Computed values

formula	system	functional	remark	result
AlF<sub>3</sub>/α-AlF<sub>3</sub>(01-12) with one AlF<sub>3</sub> unit added	ligand transfer F* + Zn(acac)2 → acac* + ZnF(acac), which hands acac to the added Al atom (originally bonded to 5 F), 1.92 nm² supercell	r2SCAN+rVV10	this method missed its lab check on barriers; a higher saddle may lie on the way; a lower path may exist; a more strongly bound state lies off this path; the barrier may be largely the molecule's release from another site; the product has a lower form; the products lie above the transition state; the saddle covers only part of the step	overall barrier (largest rise from any state to a later one, desorption included) 2.53 eV
inward diffusion of B at the Ru(10-11) surface	1.5 B atoms/nm², from its most stable site on the surface to that up to 2.15 Å deep	BEEF-vdW on rescaled rev-vdW-DF2 geometries	not checked against measurements	overall barrier (without zero-point energy) 1.77 eV
outward diffusion of C at the Sc-terminated ScSi(010) surface	axes c < a < b, 1.7 C atoms/nm², from its most stable site up to 2.15 Å deep to that on the surface	BEEF-vdW on rescaled rev-vdW-DF2 geometries	not checked against measurements; a host atom moved far off its site; run without spin, though it may be magnetic	overall barrier (without zero-point energy) 1.29 eV
hydroxylated anatase TiO2(001), with 4.7 terminal OH per nm²	reaction O-Ti(OiPr)3* → O-TiH(OiPr)2* + Me2C=O (β-hydride elimination; following O-H* + Ti(OiPr)4 → O-Ti(OiPr)3* + iPrOH; the grafted Ti is bonded to one O and one OH of the surface), 1.28 nm² cell	rev-vdW-DF2//r2SCAN+rVV10	not checked against measurements; the path ends above the lowest product, and the step's own rise may be far lower; the saddle may be that of another motion	overall barrier (largest rise from any state to a later one, desorption included) 2.53 eV
CaF<sub>2</sub>(111) surface	ligand transfer F* + TiCl4 → Cl* + TiFCl3, which hands Cl to a top Ca atom (originally bonded to 7 F), 1.52 nm² supercell	ωB97M-V//r2SCAN+rVV10	r2SCAN+rVV10 missed its lab check on barriers; a higher saddle may lie on the way; a more strongly bound state lies off this path	overall barrier (largest rise from any state to a later one, desorption included) 1.06 eV
penetration of atomic fluorine into the silicon-terminated (011) surface of IrSi	b < a < c, 1.3 × 10¹⁴ cm⁻² F, initial state the most stable surface site, final state the most stable site up to 2.15 Å deep	rev-vdW-DF2	not checked against measurements; the saddle leads to a state with a displaced host atom	overall barrier (without zero-point energy) 5.56 eV; zero-point correction to the barrier -0.01 eV; rate prefactor (300 °C) 1.9e+12 s⁻¹
fluorinated (-111)-oriented slab of monoclinic HfO<sub>2</sub> with 18.3 × 10¹⁴ fluorine atoms per cm²	ligand transfer F* + SiHCl(CH3)2 → H* + SiFCl(CH3)2, which hands H to a top Hf atom (originally bonded to 5 F and 3 O), 1.31 nm² supercell	rev-vdW-DF2//r2SCAN+rVV10	r2SCAN+rVV10 missed its lab check on barriers; the product has a lower form; the starting site has a lower form; the surface is metastable, as it has a lower form	overall barrier (largest rise from any state to a later one, desorption included) 1.28 eV
HfF<sub>4</sub>(-111) surface	ligand transfer F* + HCl → Cl* + HF, which hands Cl to a top Hf atom (originally bonded to 6 F), 1.78 nm² supercell	ωB97M-V//r2SCAN+rVV10	r2SCAN+rVV10 missed its lab check on barriers; a more strongly bound state lies off this path; the barrier may be largely the molecule's release from another site	overall barrier (largest rise from any state to a later one, desorption included) 0.68 eV
hydroxylated bixbyite In<sub>2</sub>O<sub>3</sub>(111) with 3.4 bridging OH/nm²	reaction O-H* + InMe2(dmp) → O-InMe2* + NMe2Pr (first ligand exchange; dmp = 3-dimethylaminopropyl), 1.78 nm² supercell	r2SCAN+rVV10	this method missed its lab check on barriers; a higher saddle may lie on the way; the path ends above the lowest product, and the step's own rise may be far lower	overall barrier (largest rise from any state to a later one, desorption included) 0.84 eV
α-cristobalite SiO2(101) with 4.9 single silanols per nm²	reaction O-SiH3* + OH → O-SiH2* + H2O (hydrogen abstraction by a radical; following O-H* + SiH3(NiPr2) → O-SiH3* + HNiPr2; the grafted Si is bonded to one O of the surface), 1.63 nm² cell	HSE06-D3(BJ)//r2SCAN+rVV10	not checked against measurements; no saddle was found	overall barrier (largest rise from any state to a later one, desorption included) 0.61 eV
P in-diffusion at Ni/Si-terminated NiSi(111)	b < a < c, 1.3 × 10¹⁴ cm⁻² P, initial state the most stable surface site, final state the most stable site up to 2.15 Å deep	BEEF-vdW on rescaled rev-vdW-DF2 geometries	not checked against measurements; the saddle leads to a state with a displaced host atom	overall barrier (without zero-point energy) 3.27 eV
N in-diffusion at Co/Si-terminated CoSi(100)	5.1 nitrogen adatoms per square nanometer (4 per cell), all left on the surface but the most weakly bound, which moves from its best surface site to its best buried site no deeper than 2.15 Å	r2SCAN+rVV10 on rescaled rev-vdW-DF2 geometries	not checked against measurements; the slab may have a lower magnetic state; metastable, as a structure with two adatoms bonded lies lower; the saddle leads to a state with a displaced host atom	overall barrier (without zero-point energy) 0.90 eV
MgF<sub>2</sub>(110) surface	ligand transfer F* + BCl3 → Cl* + BFCl2, which hands Cl to a top Mg atom (originally bonded to 5 F; already with 1 Cl in place of as many F), 1.58 nm² supercell	rev-vdW-DF2//r2SCAN+rVV10	r2SCAN+rVV10 missed its lab check on barriers; a lower path may exist; the product has a lower form	overall barrier (largest rise from any state to a later one, desorption included) 1.31 eV
hydroxylated α-Al<sub>2</sub>O<sub>3</sub> (0001) with a bridging OH density of 15.3 nm⁻²	reaction O-H* + Al(acac)3 → O-Al(acac)2* + Hacac (first ligand exchange), cell area 1.37 nm²	rev-vdW-DF2//r2SCAN+rVV10	r2SCAN+rVV10 missed its lab check on barriers; a higher saddle may lie on the way; other bonds change too	overall barrier (largest rise from any state to a later one, desorption included) 1.39 eV
inward diffusion of P at the Si-terminated tetragonal MoSi2(112) surface	1.2 P atoms/nm², from its most stable site on the surface to that up to 2.15 Å deep	RPBE on rescaled rev-vdW-DF2 geometries	not checked against measurements; the saddle leads to a state with a displaced host atom	overall barrier (without zero-point energy) 4.44 eV
β-phase ZrF<sub>4</sub>(-111)	ligand transfer F* + Ga(CH3)3 → CH3* + GaF(CH3)2, which hands CH3 to a top Zr atom (originally bonded to 6 F), 1.80 nm² supercell	HSE06-D3(BJ)//r2SCAN+rVV10	r2SCAN+rVV10 missed its lab check on barriers; a higher saddle may lie on the way; a lower path may exist; a more strongly bound state lies off this path	overall barrier (largest rise from any state to a later one, desorption included) 1.75 eV
SnF<sub>4</sub>(001) surface	ligand transfer F* + TiCl4 → Cl* + TiFCl3, which hands Cl to a top Sn atom (originally bonded to 6 F; already with 1 Cl in place of as many F), 1.65 nm² supercell	ωB97M-V//r2SCAN+rVV10	r2SCAN+rVV10 missed its lab check on barriers; a lower path may exist; the product has a lower form; the saddle may be that of another motion	overall barrier (largest rise from any state to a later one, desorption included) 1.82 eV
hydroxylated monoclinic ZrO<sub>2</sub>(001) (7.5 nm⁻² bridging OH)	etch step *Zr + *OH + HF(g) + NH3(g) → *Zr-F + H2O(g) + NH3(g) (HF turning OH into H2O, with NH3 as the proton's relay), cell area 1.07 nm²	RPBE//r2SCAN+rVV10	not checked against measurements; a better way to the gas may need less; a higher saddle may lie on the way; a lower path may exist; the saddle covers only a later part of the step	overall barrier (largest rise from any state to a later one, desorption included) 0.82 eV
outward migration of atomic nitrogen at the silicon-terminated (111) surface of NiSi<sub>2</sub>	N_sub → N_ads between lowest-energy sites, starting depth ≤ 2.58 Å, weakest-bound of 3 adatoms per cell (5.9 nm⁻²), the rest coadsorbed	BEEF-vdW on rescaled rev-vdW-DF2 geometries	not checked against measurements; the layer reconstructs the surface, and other reconstructions may be lower; a whole plane shifted sideways, so it may depend on the slab's size; the saddle leads to a state with a displaced host atom	overall barrier (without zero-point energy) 1.21 eV
hydroxylated SrO-terminated (001) surface of tetragonal SrTiO<sub>3</sub> with 3.3 Sr–Sr bridging OH/nm² and 3.3 lattice OH/nm²	etch step *Sr + *OH + HF(g) + HF(g) → *Sr-F + HF(g) + H2O(g) (HF turning OH into H2O, with a second HF as the proton's relay, with its F going to Sr), 1.21 nm² supercell	rev-vdW-DF2//r2SCAN+rVV10	not checked against measurements; a better way to the gas may need less; no saddle was found; other bonds change too; the surface is metastable, as it has a lower form	overall barrier (largest rise from any state to a later one, desorption included) 2.66 eV
migration of the Si atom deeper into Rh at its (110) surface	1.6 Si atoms/nm², from the most stable surface site to the most stable site 2.15–4.3 Å below the surface	rev-vdW-DF2	not checked against measurements; a whole plane shifted sideways, so it may depend on the slab's size; the saddle leads to a state with a displaced host atom	overall barrier (without zero-point energy) 4.11 eV; zero-point correction to the barrier 0.01 eV; rate prefactor (300 °C) 1.8e+12 s⁻¹
inward diffusion of N at the Si-terminated MnP-type RhSi(011) surface	cell axes with b < a < c, weakest-bound atom of 5.1 N/nm² adsorbed (4 per cell), the other adatoms kept on the surface, from the most stable surface site into the most stable site within the top 2.15 Å	RPBE on rescaled rev-vdW-DF2 geometries	not checked against measurements; metastable, as a structure with another adatom moved lies lower; the saddle leads to a state with another adatom moved	overall barrier (without zero-point energy) 1.66 eV
(10-10) surface of fluorinated wurtzite-type ZnO, 11.9 F atoms/nm²	ligand transfer F* + CF3COOH → CF3COO* + HF, which hands CF3COO to a top Zn atom (originally bonded to 4 F and 1 O), 1.34 nm² supercell	r2SCAN+rVV10	this method missed its lab check on barriers; a lower path may exist; the barrier may be largely the molecule's release from another site; the product has a lower form; the saddle may be that of another motion; the surface is metastable, as it has a lower form	overall barrier (largest rise from any state to a later one, desorption included) 1.05 eV
β-Si<sub>3</sub>N<sub>4</sub>(0001) with surface densities of 6.0 NH<sub>2</sub>/nm² and 6.0 NH/nm²	etch step (*N)2(*NH)SiF + HF(g) + HF(g) → (*N)(*NH)SiF2 + *NH + HF(g) (HF breaking the Si-N back bond (to *N), with a second HF as the proton's relay), 1.50 nm² supercell	RPBE//r2SCAN+rVV10	r2SCAN+rVV10 missed its lab check on barriers; a barrierless path may exist; a better way to the gas may need less; a higher saddle may lie on the way; the saddle covers only part of the step	overall barrier (largest rise from any state to a later one, desorption included) 1.93 eV